First-principles data

We ran GGA-PBEsol on Pd incorporated on the Ni sublattice (site 3 of 3) in Fe4RhNi3 in Pmma (1 out of 12) and found that its density of electronic states g(E) within roughly 0.4 eV on either side of the Fermi level is 1.112 states/eV per atom, its spin polarization P close to the Fermi level is -13.02 %, its total spin moment per cell is 50.68 Bohr magnetons and its largest local magnetic moment (spin contribution) is 2.703 Bohr magnetons.
When Y incorporated on the La sublattice in La3IrIn3Sn2 in P-62m (Y doping level: 16.7%) is calculated with r²SCAN+SOC, the density of electronic states g(E) within roughly 0.4 eV on either side of the Fermi level is 0.363 states/eV per atom.
We ran r²SCAN+rVV10 on Ti6Cu4In3Pb3 in Amm2 and found that its density of electronic states g(E) within roughly 0.4 eV on either side of the Fermi level is 0.625 states/eV per atom.
We ran vdW-DF3-opt1 on SrCa3Zn8 in P3m1 and found that its density of electronic states g(E) within roughly 0.4 eV on either side of the Fermi level is 0.486 states/eV per atom.
We ran r²SCAN+rVV10 on FeGa in R-3m and found that its density of electronic states g(E) within roughly 0.4 eV on either side of the Fermi level is 0.442 states/eV per atom, its spin polarization P close to the Fermi level is -58.95 % and its largest local magnetic moment (spin contribution) is 2.710 Bohr magnetons.
We ran r²SCAN+rVV10 on Ca2AuNi3Ge4 in P-4m2 and found that its density of electronic states g(E) within roughly 0.4 eV on either side of the Fermi level is 0.484 states/eV per atom.
We ran HSE12 on a neutral Rh-on-In antisite in Zr2Rh2In in P4/mbm (calculated in a cell of 30 atoms) and found that its density of electronic states g(E) within roughly 0.4 eV on either side of the Fermi level is 0.479 states/eV per atom.
We ran r2SCAN meta-GGA on Bi incorporated on the Sn sublattice in AuSnAs in P3m1 (1 out of 9) and found that its density of electronic states g(E) within roughly 0.4 eV on either side of the Fermi level is 0.472 states/eV per atom.
When SrPt3Si2 in P6/mmm is calculated with r2SCAN meta-GGA, the density of electronic states g(E) within roughly 0.4 eV on either side of the Fermi level is 0.449 states/eV per atom.
When a neutral Ti-on-Ni antisite in TiNiSi4 in C2/m (calculated in a cell of 36 atoms) is calculated with GGA-PBEsol, the density of electronic states g(E) within roughly 0.4 eV on either side of the Fermi level is 0.366 states/eV per atom.
When NbTi2Te2Se4 in C2/m is calculated with r²SCAN+SOC, the density of electronic states g(E) within roughly 0.4 eV on either side of the Fermi level is 0.494 states/eV per atom.
We ran HSE06 hybrid DFT on MnAl in Pm-3m and found that its density of electronic states g(E) within roughly 0.4 eV on either side of the Fermi level is 0.322 states/eV per atom, its spin polarization P close to the Fermi level is -46.74 % and its largest local magnetic moment (spin contribution) is 3.732 Bohr magnetons. As measured, MnAl (τ, P4/mmm) has an ordered moment of 1.94 μB (for Mn).